Task: estimate the GGA-PBEsol result for CdZnSi2O6 in R3 (+3% biaxial strain in the (0001) plane).
Answer: volume 10 Å³/atom

Task: estimate the GGA-PBEsol result for orthorhombic Si9 Sn1 in No. 44.
Answer: volume 21 Å³/atom